DFT results

- single GaSe sheet on a polar monolayer Ga2Se3 substrate of the α-In2Se3 structure type, 1×1 on 1×1 cells, the polar layer strained to fit, the polar layer's dipole towards GaSe, which lies on its fourfold side: HSE06-D3(BJ) on r2SCAN+rVV10 geometries (remark: not checked against measurements) voltage of the top-side vacuum with respect to the bottom-side vacuum 1.332 V
- 2×1-reconstructed clean Si(001), reaction InCl3(g) → InCl2* + Cl* (dissociative adsorption; the two halves go to neighbouring atoms of two dimers in one row) at whichever two nearby dimer atoms give the lowest path (bare Si and bare Si), 2.36 nm² cell: rev-vdW-DF2//r2SCAN+rVV10 (remark: not checked against measurements; a state with two lone dangling bonds may have a lower, spin-polarized form; its electronic state is in doubt; other bonds change too; the path was followed in a higher electronic state) energy of the product relative to the separated reactants -3.14 eV
- reaction Ir(CH2CHCHCH2)(Cp)* → Ir(cyclo[CCHCHCHCH])(CH2CHCHCH2)* + H* on Ir(111): rev-vdW-DF2 C-H bond length in the transition state (breaking bond) 1.38 Å, ν_imag of the transition state (magnitude, slab frozen) 483 cm⁻¹, net Bader charge of the adsorbate at the transition state 0.18 e, zero-point vibrational energy correction to the forward reaction barrier -0.14 eV
- surface reaction Ta(NH)Cl2(a) → TaNCl2(a) + H(a) on the N termination of ε-TaN(10-11): rev-vdW-DF2 (remark: the barrier may be far too high, as the path may not begin at the reactant's lowest pose) N-H bond length in the transition state (breaking bond) 1.37 Å, ν_imag of the transition state (magnitude, slab frozen) 1403 cm⁻¹, net Bader charge of the adsorbate at the transition state -0.56 e, zero-point vibrational energy correction to the forward reaction barrier -0.17 eV
- gas-phase reaction MoCl(NMe2)4 → Mo(NMe2)4 + Cl: a collision-limit estimate on PBE0-D3(BJ) (remark: not checked against measurements; the functionals disagree widely) upper bound on log10(k∞/s⁻¹) at 200 °C -16.7, upper bound on log10(k∞/s⁻¹) at 300 °C -11.1, upper bound on log10(k∞/s⁻¹) at 400 °C -7.1
- wurtzite AlN (space group P63mc), B on Al's site next to Si on Al's site, charge +1, atom: N with 1 Si at 1.72 Å and 2 Al at 1.88 to 1.89 Å, 1.7 Å from the defect: r²SCAN N Bader charge q (ground state) -2.27 e, change in N Bader charge relative to the perfect crystal 0.13 e
- amorphous In-Ga-Zn oxide (In:Ga:Zn = 3:1:2), O atom (bonded to 1 Ga and 3 Zn; 3.10 Å from the defect) at an O vacancy holding one H (charge +1; as H on metal; the missing O was bonded to 1 In, 1 Ga and 2 Zn; nearest metals Ga at 1.7 Å, In at 2.2 Å, Zn at 2.9 Å, Zn at 3.0 Å and Zn at 3.0 Å): r²SCAN (remark: not checked against measurements; a learned potential made the glass; includes a lasting rearrangement of the glass; without the cell's charged background, about 0.2 eV higher per unit of positive charge; with the core hole its sign may differ) initial-state O 1s core-level binding energy shift relative to the O average in the defect-free film 0.31 eV, O 1s BE shift (initial state only, same atom, defective minus pristine) -0.08 eV
- amorphous In-Ga-Zn oxide (In:Ga:Zn = 1:1:4), O atom (of a hydroxyl; neighbours Zn at 2.01 Å (which has 4 O), Zn at 2.12 Å (4 O), In at 2.14 Å (5 O); H at 1.011 Å; 1.01 Å from the defect) at interstitial H (charge +1; as a hydroxyl; nearest metals Zn at 2.3 Å, Zn at 2.4 Å, Zn at 2.4 Å, In at 2.5 Å and Zn at 2.6 Å): HSE06 on r2SCAN geometries (remark: such values missed their lab check; a learned potential made the glass; includes a lasting rearrangement of the glass) ¹⁷O C_Q 4.06 MHz, quadrupolar asymmetry 0.56
- aqueous cleavage of the Sn-O bond of Sn(OH)3-OIn(OH)2(H2O) (a cluster model of an oxide of In, Ga, Zn or Sn, such as IGZO or ITO) by HF2⁻, 3 further explicit waters, etchant at 1 mol/L, a path on which the metal first binds the new group: ωB97M-V/SMD//B3LYP-D4 (remark: this method missed its lab check; the change with temperature is unreliable; the metal has fewer neighbors than in many solids, so may react far more easily than its film; the metal may hold too few waters; ωB97M-V's barriers on metals are below measured ones; forms with a further bridge, which can be much lower, were left out) activation free energy at 80 °C (largest rise from the reactants or any earlier minimum) 54.7 kJ mol⁻¹, base-10 logarithm of the per-bond Eyring rate in s⁻¹ at 80 °C and an etchant concentration of 1 mol L⁻¹ 4.8
- Ga-Zn-O in the amorphous phase (Ga:Zn at. ratio 1:2), Zn atom (bonded to 4 O at 1.87 to 2.09 Å), defect-free, quenched sample 1: LAK on r2SCAN geometries (remark: such values missed their lab check; a learned potential made the glass) ⁶⁷Zn quadrupole coupling constant (C_Q) -24.9 MHz
- the reaction TiF4* + Al* → TiF3* + AlF* on Al-terminated γ-TiAl(110): r2SCAN+rVV10//rev-vdW-DF2 (remark: the same calculation in rev-vdW-DF2 missed its lab check; the saddle is only one stage's, and another may be higher; DFT didn't follow the whole path; the slab's lower magnetic state isn't used) reaction barrier referenced to the separately adsorbed reactants 0.48 eV
- monoclinic HfO2 (space group P21/c, no. 14), fluorine–fluorine complex (F_O–F_i), charge -1, spin 1/2, on the O site with 3 Hf at a mean 2.08 Å, about C1 symmetry, nucleus: F with 3 Hf at 2.18 to 2.30 Å, 1 F at 2.23 Å and 1 O at 2.39 Å, part of the defect, 2.3 Å from the atom with the most spin: HSE spin density integrated over the atom's Voronoi cell 0.007 electrons, p-orbital spin population in the atom's PAW sphere 0.001 electrons
- breaking of the Si-Si dimer bond of SiF-Si by HF2⁻ in aqueous solution (silicon modeled as a nine-atom Si(100) cage, terminated with H), 3 further explicit waters, etchant at 1 mol/L, associative path: ωB97M-V/C-PCM//B3LYP-D4 (remark: this method missed its lab check) activation free energy at 25 °C (largest rise from the reactants or any earlier minimum) 56.1 kJ mol⁻¹, base-10 logarithm of the per-bond Eyring rate in s⁻¹ at 25 °C and an etchant concentration of 1 mol L⁻¹ 3.0
- the gas-phase dissociative ionization e⁻ + TaClBr2 → TaBr2⁺ + Cl + 2 e⁻: ωB97M-V//ωB97X-D3(BJ) (remark: not checked against measurements; a ground state's spin is unsure) thermodynamic energy threshold E_thr at 0 K 12.39 eV
- gas-phase reaction Ta(NtBu)Me3 → Ta(NtBu)Me2 + Me: a collision-limit estimate on PBE0-D3(BJ) (remark: not checked against measurements) upper bound on log10(k∞/s⁻¹) at 200 °C -18.1, upper bound on log10(k∞/s⁻¹) at 300 °C -11.7, upper bound on log10(k∞/s⁻¹) at 400 °C -7.2
- rutile SnO2, titanium substituting for tin (TiSn), neutral: r²SCAN Ti–O distance to the 4 nearest O neighbors 1.99 Å, stretching force constant between titanium and each of its 4 nearest oxygen atoms 3.5 eV/Å², 5th to 6th shortest Ti–O interatomic distance 2.00 Å, Ti–O stretching force constant for the 5th to 6th nearest O atoms 2.3 eV/Å²